Relaxed structures from a DFT study of an O vacancy near the interface of Al2O3 on Al0.25Ga0.75N(0001)

They can include metastable forms and reference structures, such as a clean host or a free molecule. Learned potentials proposed many of the starting structures, and made any amorphous part.

A reaction's end (Al71Ga56H6N75O78, charge +2), relaxed in r2SCAN:
286
Lattice="11.4785 0 0 -0.4415 11.47 0 -0.3357 -0.4538 23.5157" pbc="T T T"
N 3.493 0.879 0.029
N 5.572 3.173 0.04
N 2.523 3.996 0.132
N 10.946 4.786 0.147
N 7.836 5.487 0.073
N 0.8 10.079 0.068
N 0.355 1.678 0.198
N 8.719 2.398 0.162
N 4.709 6.288 0.201
N 6.92 8.588 0.188
N 6.537 0.161 0.318
N 1.735 7.075 0.285
N 10.035 7.842 0.315
N 3.958 9.327 0.267
N 9.116 10.914 0.331
Al 5.176 1.451 0.734
Ga 2.181 2.172 0.726
Ga 7.343 3.713 0.698
Ga 10.473 2.994 0.762
Ga 4.318 4.462 0.767
Ga 1.222 5.251 0.82
Ga 9.564 6.001 0.817
Ga 6.533 6.761 0.783
Al 3.487 7.572 0.846
Ga 0.349 8.34 0.85
Ga 2.569 10.615 0.766
Ga 10.957 11.334 0.803
Al 8.283 0.714 0.88
Ga 8.666 9.086 0.9
Al 5.671 9.835 0.868
N 5.174 1.388 2.675
N 2.157 2.16 2.699
N 10.517 2.961 2.713
N 7.396 3.722 2.693
N 4.317 4.485 2.725
N 6.522 6.792 2.739
N 3.401 7.554 2.732
N 2.555 10.661 2.724
N 10.951 11.365 2.744
N 8.241 0.676 2.758
N 1.241 5.296 2.769
N 9.61 6.009 2.771
N 0.392 8.298 2.792
N 8.727 9.084 2.818
N 5.663 9.888 2.751
Al 6.504 0.178 3.336
Al 3.446 0.925 3.332
Ga 0.372 1.689 3.343
Ga 8.733 2.467 3.342
Ga 5.636 3.187 3.316
Ga 2.553 3.965 3.335
Ga 4.751 6.277 3.346
Ga 3.873 9.357 3.343
Ga 10.95 4.74 3.374
Ga 7.831 5.497 3.355
Al 1.688 7.04 3.365
Ga 10.07 7.801 3.379
Ga 6.951 8.575 3.397
Ga 0.811 10.109 3.383
Ga 9.167 10.888 3.379
N 6.524 0.171 5.238
N 3.414 0.889 5.253
N 0.327 1.71 5.302
N 8.786 2.466 5.302
N 5.649 3.206 5.278
N 2.559 3.963 5.29
N 10.936 4.697 5.348
N 7.818 5.537 5.32
N 4.8 6.305 5.308
N 1.68 7.03 5.263
N 10.042 7.831 5.343
N 3.847 9.377 5.299
N 0.837 10.121 5.331
N 9.18 10.836 5.336
N 6.991 8.556 5.351
Ga -0.078 -0.091 5.937
Ga 8.287 0.673 5.904
Ga 5.183 1.421 5.892
Ga 2.109 2.182 5.932
Al 10.511 2.934 5.913
Ga 7.419 3.717 5.893
Ga 4.33 4.498 5.882
Ga 1.248 5.248 5.913
Ga 9.614 6.016 5.904
Al 6.531 6.804 5.888
Ga 3.44 7.574 5.907
Ga 0.37 8.323 5.902
Al 8.732 9.088 5.901
Ga 5.636 9.863 5.902
Al 2.561 10.625 5.911
N 10.509 2.868 7.825
N 4.29 4.488 7.835
N 6.536 6.807 7.783
N 8.747 9.108 7.805
N 2.583 10.599 7.818
N -0.04 -0.064 7.902
N 8.288 0.702 7.869
N 5.175 1.436 7.85
N 2.075 2.221 7.924
N 7.447 3.684 7.858
N 1.292 5.217 7.894
N 9.637 6 7.893
N 3.446 7.612 7.872
N 0.386 8.313 7.857
N 5.592 9.867 7.859
Al 8.758 2.436 8.438
Ga 5.638 3.221 8.428
Ga 10.979 4.66 8.387
Ga 7.811 5.504 8.393
Ga 4.769 6.291 8.408
Ga 10.088 7.842 8.394
Ga 6.96 8.613 8.419
Ga 6.513 0.181 8.491
Ga 3.414 0.91 8.493
Al 0.349 1.671 8.517
Al 2.597 3.961 8.468
Ga 1.696 7.037 8.489
Al 3.866 9.37 8.462
Ga 0.83 10.092 8.512
Ga 9.205 10.9 8.459
N 8.786 2.458 10.331
N 4.804 6.274 10.339
N 5.626 3.264 10.377
N 2.672 3.976 10.398
N 10.945 4.634 10.376
N 7.83 5.53 10.395
N 10.1 7.8 10.372
N 6.941 8.685 10.373
N 3.862 9.4 10.367
N 9.228 10.896 10.406
N 6.473 0.188 10.464
N 3.392 0.876 10.471
N 0.319 1.674 10.482
N 1.703 7.005 10.485
N 0.863 10.037 10.488
Ga 9.649 5.991 10.579
Ga 7.423 3.691 10.9
Ga 1.261 5.18 10.91
Ga 8.754 9.122 10.906
Ga 5.144 1.502 11.019
Ga 2.111 2.207 11.023
Al 10.462 2.903 11.024
Al 4.405 4.556 10.98
Ga 6.53 6.872 10.963
Ga 3.51 7.584 10.959
Al 5.593 9.898 10.991
Ga -0.048 -0.185 11.146
Ga 8.29 0.672 11.055
Ga 0.372 8.256 11.124
Al 2.564 10.591 11.104
H 8.315 0.694 12.591
O 4.731 4.757 12.748
O 1.013 4.951 12.749
H 8.903 5.55 12.656
O 9.065 9.053 12.73
O 5.329 9.853 12.741
O 4.779 2.017 12.849
O 7.375 3.464 12.762
O 6.69 7.278 12.776
O 3.871 7.436 12.769
O 10.394 2.963 12.865
H 9.623 5.646 12.865
O 2.591 10.775 12.903
O 1.916 2.379 12.961
O 0.172 7.861 13.03
O -0.232 10.743 12.964
Al 0.549 3.411 13.606
Al 5.702 3.404 13.616
Al 8.018 8.014 13.626
Al 5.231 8.265 13.726
Al 8.758 2.887 13.796
Al 3.944 5.994 13.815
Al 0.749 6.354 13.816
Al 4.158 10.716 13.842
Al 10.591 9.248 13.866
Al 3.363 2.144 13.975
Al 1.147 11.159 14.184
O 8.692 1.3 14.634
O 10.966 5.521 14.722
O 2.347 6.156 14.652
O 9.3 7.477 14.694
O 5.543 0.369 14.831
O 4.138 3.543 14.841
O 6.847 8.673 14.832
O 5.076 6.768 14.904
O 4.16 9.286 14.874
O 3.092 0.682 14.989
O 0.42 0.819 15.02
O 6.682 2.894 15.066
O 8.972 4.023 15.093
O 0.681 9.654 15.127
O 9.437 10.149 15.088
Al 9.209 5.781 15.217
Al 10.152 0.422 15.252
Al 7.035 1.078 15.444
O 0.819 3.366 15.352
O 7.412 5.809 15.711
Al 7.979 9.585 15.93
Al 6.432 7.242 16.048
Al 7.387 4.074 16.26
Al -0.06 4.716 16.31
Al 4.496 0.752 16.371
Al 2.318 6.361 16.437
O 7.292 11.07 16.454
Al 0.543 1.909 16.551
Al 4.299 3.852 16.601
Al 3.966 9.04 16.582
O 2.447 8.111 16.732
O 10.314 1.232 16.786
Al 0.92 9.128 16.802
O 0.725 6.101 16.949
O 6.131 1.363 17.037
O 9.656 5.816 16.995
O 7.947 8.186 17.005
O 3.772 2.257 17.132
O 5.253 7.946 17.231
O 5.873 4.336 17.291
O 3.253 5.131 17.281
Al 9.538 7.534 17.349
O 3.936 10.671 17.308
O 10.74 8.808 17.391
O -0.231 3.402 17.52
O 8.483 3.662 17.663
Al 9.619 2.353 17.94
Al 7.139 0.343 17.973
O 1.484 1.309 17.982
O 1.539 9.817 18.369
Al 9.025 5.118 18.636
O 8.475 1.138 18.679
Al 3.256 2.237 18.83
Al 5.051 7.587 18.97
Al 1.521 -0.074 19.124
Al 5.84 4.524 19.114
O 9.693 7.246 19.106
O 5.885 10.736 19.102
O 2.082 3.599 19.186
Al 10.28 9.259 19.165
O 8.658 10.062 19.214
Al 4.075 10.588 19.237
Al 0.264 3.386 19.335
Al 2.902 5.226 19.257
O 4.626 5.92 19.311
O 3.735 8.751 19.252
O -0.636 10.958 19.271
O 1.684 6.575 19.381
O 3.378 0.531 19.473
O 10.549 2.085 19.478
O 10.636 4.877 19.465
Al 1.96 8.38 19.549
Al 9.829 0.42 19.598
O 4.75 3.166 19.555
O 7.498 5.091 19.592
Al 7.088 9.632 19.741
Al -0.162 6.583 19.762
O 6.502 8.025 19.786
O 0.172 8.447 20.017
O 1.599 -0.354 21.045
O 6.704 2.005 21.218
O 0.532 3.543 21.215
O 3.024 5.032 21.177
O 3.992 10.541 21.198
O 9.276 0.537 21.312
O 3.377 2.198 21.445
O 5.77 4.67 21.408
O 2.086 8.582 21.372
Al 5.204 2.836 21.45
O 8.932 3.771 21.476
O 10.823 6.266 21.496
O 7.213 9.679 21.507
Al 3.179 0.375 21.579
Al 7.569 5.033 21.553
O 7.999 6.825 21.606
O 4.825 7.556 21.582
O 9.992 9.195 21.567
Al 0.511 9.51 21.656
Al 8.317 2.042 21.786
Al 2.22 3.554 21.773
Al 10.587 4.453 21.773
Al 6.622 7.987 21.76
Al 4.449 5.812 21.852
Al 3.694 8.932 21.925
Al 9.611 7.449 22
Al 8.731 10.396 22.032
H 0.012 1.203 22.692
H 6.227 -0.313 22.808
H 1.366 6.636 22.779

A reaction's end (Al71Ga56H6N75O78, charge +2), relaxed in r2SCAN:
286
Lattice="11.4785 0 0 -0.4415 11.47 0 -0.3357 -0.4538 23.5157" pbc="T T T"
N 3.488 0.882 0.025
N 5.572 3.175 0.036
N 2.524 3.997 0.132
N 10.946 4.79 0.137
N 7.836 5.491 0.071
N 0.796 10.087 0.071
N 0.353 1.679 0.201
N 8.718 2.397 0.159
N 4.707 6.289 0.203
N 6.916 8.591 0.187
N 6.533 0.161 0.319
N 1.731 7.078 0.283
N 10.034 7.843 0.329
N 3.947 9.327 0.262
N 9.111 10.917 0.337
Al 5.172 1.453 0.732
Ga 2.177 2.175 0.73
Ga 7.344 3.714 0.695
Ga 10.472 2.997 0.759
Ga 4.318 4.463 0.77
Ga 1.22 5.253 0.817
Ga 9.565 5.999 0.819
Ga 6.533 6.763 0.784
Al 3.482 7.571 0.849
Ga 2.563 10.619 0.768
Ga 10.953 11.337 0.813
Al 8.279 0.716 0.886
Ga 0.35 8.347 0.856
Ga 8.661 9.089 0.906
Al 5.664 9.835 0.866
N 5.17 1.389 2.674
N 2.152 2.162 2.703
N 10.513 2.962 2.71
N 7.394 3.72 2.689
N 4.314 4.484 2.727
N 6.519 6.794 2.739
N 3.396 7.554 2.735
N 2.551 10.663 2.726
N 8.237 0.677 2.764
N 1.239 5.298 2.766
N 9.609 6.009 2.77
N 0.391 8.3 2.797
N 8.721 9.085 2.823
N 5.659 9.887 2.752
N 10.946 11.365 2.755
Al 6.5 0.179 3.338
Al 3.442 0.926 3.335
Ga 0.366 1.692 3.35
Ga 8.732 2.469 3.348
Ga 5.635 3.187 3.318
Ga 2.549 3.968 3.339
Ga 4.748 6.277 3.348
Ga 3.868 9.357 3.345
Ga 10.949 4.739 3.374
Ga 7.828 5.496 3.352
Al 1.683 7.039 3.372
Ga 10.067 7.803 3.381
Ga 6.948 8.575 3.404
Ga 0.808 10.109 3.391
Ga 9.161 10.887 3.39
N 6.521 0.171 5.242
N 3.409 0.889 5.255
N 0.32 1.713 5.31
N 8.785 2.467 5.309
N 5.647 3.206 5.28
N 2.551 3.966 5.295
N 10.934 4.695 5.339
N 7.814 5.534 5.31
N 4.796 6.305 5.309
N 1.673 7.028 5.272
N 10.039 7.833 5.34
N 3.842 9.378 5.301
N 0.832 10.12 5.342
N 9.174 10.832 5.35
N 6.99 8.555 5.361
Ga -0.082 -0.089 5.941
Ga 8.284 0.675 5.909
Ga 5.178 1.422 5.894
Ga 2.104 2.184 5.934
Al 10.508 2.944 5.928
Ga 7.418 3.721 5.901
Ga 4.324 4.498 5.883
Ga 1.233 5.245 5.929
Ga 9.61 6.013 5.897
Al 6.531 6.795 5.891
Ga 3.436 7.572 5.908
Ga 0.36 8.32 5.916
Al 8.735 9.08 5.919
Ga 5.632 9.862 5.903
Al 2.558 10.625 5.915
N 10.504 2.884 7.843
N 4.282 4.486 7.834
N 6.539 6.792 7.784
N 8.752 9.091 7.836
N 2.58 10.6 7.823
N -0.044 -0.06 7.911
N 8.286 0.699 7.878
N 5.17 1.436 7.852
N 2.07 2.22 7.924
N 7.447 3.686 7.863
N 1.271 5.215 7.912
N 9.631 5.997 7.851
N 3.445 7.612 7.873
N 0.374 8.308 7.877
N 5.587 9.867 7.864
Al 8.756 2.439 8.445
Ga 5.639 3.224 8.426
Ga 10.934 4.694 8.45
Ga 7.845 5.507 8.427
Ga 4.769 6.286 8.403
Ga 10.085 7.782 8.435
Ga 6.944 8.595 8.398
Ga 6.506 0.183 8.492
Ga 3.409 0.914 8.497
Al 0.343 1.682 8.519
Al 2.586 3.961 8.468
Ga 1.697 7.033 8.486
Al 3.86 9.368 8.465
Ga 0.825 10.092 8.508
Ga 9.205 10.899 8.454
N 8.783 2.45 10.341
N 4.796 6.271 10.332
N 5.619 3.26 10.373
N 2.665 3.975 10.395
N 10.911 4.659 10.418
N 7.83 5.519 10.387
N 10.092 7.769 10.408
N 6.922 8.663 10.366
N 3.859 9.401 10.375
N 9.227 10.886 10.428
N 6.466 0.188 10.469
N 3.385 0.882 10.479
N 0.314 1.672 10.483
N 1.711 7.006 10.488
N 0.872 10.049 10.493
Ga 8.727 9.105 10.771
Ga 7.417 3.699 10.895
Ga 1.243 5.177 10.893
Ga 5.134 1.51 11.026
Ga 2.102 2.217 11.036
Al 10.464 2.914 11.023
Al 4.399 4.553 10.97
Ga 9.596 5.964 11.02
Ga 6.531 6.831 10.957
Ga 3.517 7.578 10.966
Al 5.593 9.893 10.978
Ga -0.038 -0.176 11.143
Ga 8.279 0.678 11.055
Ga 0.392 8.263 11.079
Al 2.573 10.602 11.114
H 9.803 8.076 12.448
H 8.326 0.647 12.592
H 9.33 6.086 12.637
O 4.754 4.764 12.73
O 1.078 4.966 12.736
O 9.189 8.797 12.723
O 5.376 9.832 12.731
O 7.365 3.42 12.755
O 6.699 7.248 12.771
O 3.898 7.427 12.775
O 4.755 2.04 12.859
O 10.401 2.958 12.864
O 2.629 10.8 12.924
O 1.885 2.391 12.973
O -0.193 10.761 12.974
O 0.18 7.892 13.071
Al 5.706 3.412 13.605
Al 0.526 3.475 13.634
Al 8.767 2.857 13.748
Al 8.068 7.758 13.711
Al 5.28 8.234 13.711
Al 3.96 5.974 13.82
Al 0.764 6.343 13.806
Al 4.214 10.686 13.817
Al 3.342 2.209 13.984
Al 10.785 9.334 14.003
Al 1.639 -0.207 14.19
O 8.665 1.282 14.612
O 2.361 6.177 14.644
O 11.007 5.401 14.656
O 5.523 0.371 14.822
O 4.114 3.621 14.833
O 6.914 8.613 14.801
O 5.095 6.75 14.915
O 9.399 7.456 14.861
O 4.225 9.273 14.868
O 0.396 0.829 15.024
O 3.058 0.769 15.021
O 9.455 10.153 15.042
O 6.634 2.895 15.082
O 8.96 3.947 15.079
Al 9.271 5.675 15.144
O 0.753 9.721 15.143
Al 10.131 0.445 15.254
Al 7.018 1.081 15.433
O 0.861 3.365 15.376
O 7.456 5.807 15.622
Al 7.999 9.561 15.906
Al 6.452 7.215 16.064
Al 7.397 4.07 16.245
Al -0.044 4.723 16.331
Al 4.484 0.768 16.368
Al 2.335 6.384 16.421
O 7.3 11.044 16.426
Al 0.544 1.919 16.552
Al 4.304 3.887 16.597
Al 4.005 9.046 16.573
O 2.482 8.13 16.717
O 10.296 1.262 16.779
Al 0.971 9.141 16.809
O 9.718 5.722 16.915
O 0.716 6.172 16.874
O 6.138 1.34 17.033
O 7.97 8.165 16.994
O 3.8 2.287 17.138
Al 9.601 7.479 17.148
O 5.277 7.946 17.237
O 5.884 4.394 17.275
O 3.238 5.147 17.285
O 10.762 8.806 17.308
O 3.93 10.675 17.295
O -0.211 3.405 17.532
O 8.473 3.683 17.672
Al 7.151 0.314 17.956
O 1.491 1.303 17.965
Al 9.606 2.372 17.952
O 1.544 9.816 18.376
Al 9.046 5.181 18.624
O 8.476 1.124 18.669
Al 3.286 2.25 18.838
O 9.702 7.155 18.951
Al 5.047 7.587 18.977
Al 1.519 -0.065 19.116
Al 5.857 4.54 19.112
Al 10.279 9.252 19.051
O 5.887 10.713 19.087
O 2.094 3.595 19.19
O 3.724 8.744 19.25
O 8.663 10.037 19.19
Al 4.072 10.583 19.235
O -0.64 10.948 19.216
Al 0.272 3.373 19.343
Al 2.901 5.23 19.26
O 4.624 5.92 19.309
O 1.671 6.571 19.361
O 3.382 0.534 19.464
O 10.552 2.075 19.476
O 10.643 4.856 19.473
Al 1.94 8.374 19.547
Al 9.833 0.41 19.587
O 4.774 3.174 19.552
O 7.509 5.112 19.591
Al -0.181 6.576 19.733
Al 7.096 9.616 19.734
O 6.497 8.016 19.795
O 0.126 8.433 19.967
O 1.58 -0.344 21.031
O 6.706 1.996 21.219
O 0.536 3.536 21.217
O 3.023 5.038 21.177
O 3.974 10.534 21.191
O 9.282 0.529 21.302
O 3.382 2.201 21.434
O 5.775 4.676 21.407
O 2.049 8.588 21.36
Al 5.213 2.838 21.451
O 8.93 3.768 21.474
Al 7.576 5.041 21.548
O 10.806 6.275 21.474
O 7.224 9.678 21.5
Al 3.17 0.377 21.575
O 8.005 6.837 21.606
O 4.812 7.56 21.581
O 10.005 9.197 21.598
Al 0.476 9.522 21.652
Al 8.321 2.038 21.783
Al 2.224 3.554 21.774
Al 10.586 4.455 21.757
Al 6.617 7.991 21.762
Al 4.45 5.812 21.856
Al 3.668 8.927 21.92
Al 9.614 7.456 22.02
Al 8.735 10.395 22.039
H 0.011 1.2 22.695
H 6.227 -0.31 22.809
H 1.361 6.642 22.778

A reaction's end (Al71Ga56H6N75O78, charge +2), relaxed in r2SCAN:
286
Lattice="11.4785 0 0 -0.4415 11.47 0 -0.3357 -0.4538 23.5157" pbc="T T T"
N 3.492 0.879 0.029
N 5.572 3.173 0.04
N 2.523 3.997 0.133
N 10.945 4.787 0.146
N 7.835 5.488 0.074
N 0.798 10.08 0.068
N 0.354 1.678 0.199
N 8.718 2.398 0.162
N 4.708 6.288 0.202
N 6.919 8.589 0.189
N 6.536 0.161 0.318
N 1.733 7.075 0.285
N 10.034 7.842 0.318
N 3.955 9.327 0.266
N 9.115 10.915 0.332
Al 5.174 1.452 0.733
Ga 2.18 2.172 0.727
Ga 7.342 3.713 0.698
Ga 10.473 2.995 0.761
Ga 4.318 4.462 0.768
Ga 1.221 5.251 0.819
Ga 9.564 6.001 0.817
Ga 6.533 6.762 0.783
Al 3.485 7.572 0.846
Ga 2.568 10.616 0.766
Ga 10.956 11.335 0.803
Al 8.281 0.714 0.881
Ga 0.348 8.341 0.851
Ga 8.665 9.087 0.901
Al 5.669 9.835 0.867
N 5.173 1.388 2.675
N 2.156 2.161 2.699
N 10.516 2.962 2.713
N 7.395 3.723 2.693
N 4.317 4.485 2.725
N 6.522 6.792 2.74
N 3.4 7.554 2.732
N 2.555 10.661 2.724
N 10.951 11.365 2.745
N 8.24 0.676 2.758
N 1.24 5.296 2.769
N 9.61 6.009 2.771
N 0.392 8.298 2.793
N 8.726 9.084 2.819
N 5.662 9.888 2.751
Al 6.503 0.179 3.336
Al 3.446 0.925 3.332
Ga 0.371 1.689 3.343
Ga 8.733 2.467 3.342
Ga 5.636 3.187 3.316
Ga 2.553 3.965 3.335
Ga 4.75 6.277 3.346
Ga 3.872 9.357 3.343
Ga 10.95 4.74 3.374
Ga 7.83 5.497 3.355
Al 1.687 7.04 3.365
Ga 10.069 7.802 3.379
Ga 6.95 8.575 3.397
Ga 0.811 10.11 3.383
Ga 9.166 10.889 3.38
N 6.524 0.172 5.238
N 3.414 0.889 5.253
N 0.327 1.711 5.303
N 8.786 2.467 5.303
N 5.649 3.206 5.278
N 2.558 3.964 5.291
N 10.936 4.698 5.348
N 7.818 5.538 5.321
N 4.799 6.306 5.309
N 1.68 7.03 5.263
N 10.042 7.832 5.343
N 3.846 9.378 5.299
N 0.836 10.122 5.332
N 9.179 10.837 5.336
N 6.991 8.557 5.351
Ga -0.078 -0.09 5.937
Ga 8.287 0.673 5.905
Ga 5.182 1.422 5.892
Ga 2.109 2.183 5.932
Al 10.51 2.935 5.913
Ga 7.419 3.718 5.893
Ga 4.329 4.499 5.883
Ga 1.247 5.249 5.913
Ga 9.614 6.017 5.905
Al 6.53 6.804 5.888
Ga 3.44 7.574 5.907
Ga 0.37 8.324 5.902
Al 8.732 9.088 5.902
Ga 5.636 9.863 5.903
Al 2.561 10.625 5.912
N 10.509 2.869 7.826
N 4.291 4.489 7.835
N 6.536 6.808 7.784
N 8.747 9.108 7.806
N 2.583 10.6 7.819
N -0.04 -0.063 7.903
N 8.288 0.703 7.869
N 5.175 1.437 7.851
N 2.075 2.222 7.924
N 7.447 3.685 7.858
N 1.292 5.218 7.894
N 9.637 6.001 7.894
N 3.446 7.613 7.872
N 0.386 8.313 7.857
N 5.593 9.868 7.86
Al 8.758 2.436 8.438
Ga 5.638 3.221 8.428
Ga 10.979 4.661 8.387
Ga 7.811 5.504 8.393
Ga 4.769 6.292 8.408
Ga 10.088 7.843 8.394
Ga 6.96 8.614 8.42
Ga 6.512 0.182 8.491
Ga 3.414 0.911 8.493
Al 0.349 1.672 8.517
Al 2.597 3.961 8.468
Ga 1.696 7.038 8.489
Al 3.866 9.37 8.463
Ga 0.83 10.092 8.513
Ga 9.205 10.9 8.46
N 8.787 2.458 10.331
N 4.805 6.275 10.34
N 5.626 3.265 10.377
N 2.673 3.977 10.398
N 10.945 4.634 10.377
N 7.83 5.53 10.396
N 10.1 7.801 10.373
N 6.942 8.685 10.374
N 3.862 9.401 10.368
N 9.229 10.896 10.407
N 6.473 0.189 10.465
N 3.392 0.877 10.472
N 0.319 1.675 10.482
N 1.704 7.006 10.485
N 0.864 10.038 10.489
Ga 9.649 5.991 10.577
Ga 7.423 3.691 10.901
Ga 1.262 5.181 10.909
Ga 8.754 9.122 10.908
Ga 5.144 1.503 11.02
Ga 2.111 2.209 11.025
Al 10.462 2.903 11.024
Al 4.406 4.557 10.98
Ga 6.531 6.872 10.964
Ga 3.51 7.585 10.959
Al 5.594 9.899 10.991
Ga -0.047 -0.184 11.146
Ga 8.29 0.672 11.055
Ga 0.373 8.256 11.125
Al 2.564 10.592 11.105
H 8.317 0.695 12.591
O 4.733 4.758 12.748
O 1.017 4.953 12.747
H 8.896 5.549 12.66
O 9.069 9.053 12.732
O 5.332 9.853 12.741
O 4.778 2.018 12.85
O 7.375 3.462 12.763
O 6.694 7.278 12.778
O 3.875 7.436 12.769
O 10.394 2.964 12.865
H 9.616 5.648 12.867
O 2.592 10.777 12.905
O 1.913 2.382 12.962
O 0.174 7.863 13.03
O -0.23 10.747 12.965
Al 0.546 3.417 13.609
Al 5.702 3.404 13.617
Al 8.021 8.015 13.629
Al 5.234 8.265 13.726
Al 8.758 2.884 13.794
Al 3.946 5.994 13.815
Al 0.75 6.355 13.815
Al 4.16 10.715 13.841
Al 10.595 9.252 13.866
Al 3.361 2.147 13.976
Al 1.147 11.164 14.187
O 8.69 1.297 14.633
O 2.349 6.157 14.65
O 10.965 5.516 14.713
O 9.301 7.476 14.699
O 5.541 0.369 14.832
O 4.137 3.547 14.842
O 6.848 8.673 14.833
O 5.077 6.768 14.905
O 4.162 9.286 14.874
O 3.09 0.687 14.992
O 0.418 0.82 15.024
O 6.679 2.894 15.069
O 8.971 4.018 15.093
O 0.682 9.656 15.126
O 9.437 10.149 15.09
Al 9.208 5.774 15.209
Al 10.151 0.424 15.255
Al 7.033 1.078 15.445
O 0.816 3.37 15.354
O 7.413 5.808 15.71
Al 7.979 9.585 15.932
Al 6.434 7.241 16.049
Al 7.388 4.073 16.263
Al -0.068 4.722 16.312
Al 4.494 0.753 16.372
Al 2.319 6.362 16.435
O 7.291 11.069 16.456
Al 0.541 1.914 16.552
Al 4.298 3.854 16.602
Al 3.968 9.041 16.582
O 2.45 8.112 16.731
O 10.31 1.239 16.786
Al 0.922 9.126 16.799
O 0.723 6.11 16.941
O 6.13 1.363 17.038
O 9.666 5.806 16.983
O 7.95 8.184 17.004
O 3.772 2.258 17.134
O 5.255 7.947 17.232
O 5.872 4.338 17.291
O 3.251 5.132 17.282
Al 9.543 7.526 17.332
O 3.935 10.671 17.309
O 10.74 8.806 17.386
O -0.23 3.405 17.523
O 8.483 3.671 17.668
Al 9.616 2.36 17.944
Al 7.138 0.344 17.975
O 1.482 1.311 17.982
O 1.536 9.816 18.367
Al 9.028 5.134 18.64
O 8.474 1.14 18.68
Al 3.258 2.239 18.832
Al 5.049 7.587 18.971
Al 1.52 -0.072 19.122
Al 5.841 4.525 19.115
O 9.687 7.221 19.089
O 5.884 10.735 19.102
O 2.083 3.599 19.188
Al 10.281 9.264 19.151
O 8.658 10.059 19.212
Al 4.074 10.587 19.238
Al 0.265 3.384 19.337
Al 2.901 5.226 19.258
O 4.625 5.92 19.311
O 3.731 8.75 19.252
O -0.638 10.96 19.265
O 1.682 6.574 19.38
O 3.377 0.53 19.472
O 10.549 2.085 19.479
O 10.637 4.872 19.47
Al 1.955 8.379 19.547
Al 9.828 0.422 19.597
O 4.751 3.166 19.556
O 7.497 5.095 19.595
Al 7.087 9.631 19.74
Al -0.164 6.58 19.761
O 6.499 8.025 19.788
O 0.163 8.443 20.009
O 1.595 -0.354 21.043
O 6.703 2.003 21.22
O 0.532 3.541 21.216
O 3.023 5.033 21.178
O 3.988 10.539 21.197
O 9.276 0.537 21.312
O 3.376 2.198 21.444
O 5.769 4.67 21.41
O 2.078 8.582 21.369
Al 5.203 2.836 21.451
O 8.931 3.771 21.477
O 10.821 6.267 21.495
O 7.214 9.679 21.506
Al 3.176 0.374 21.578
Al 7.568 5.034 21.553
O 7.998 6.828 21.607
O 4.823 7.557 21.582
O 9.993 9.195 21.571
Al 0.505 9.512 21.655
Al 8.316 2.042 21.786
Al 2.22 3.554 21.773
Al 10.586 4.453 21.77
Al 6.62 7.988 21.76
Al 4.448 5.812 21.853
Al 3.689 8.93 21.924
Al 9.61 7.45 22.003
Al 8.731 10.396 22.033
H 0.012 1.203 22.692
H 6.226 -0.312 22.808
H 1.364 6.637 22.78
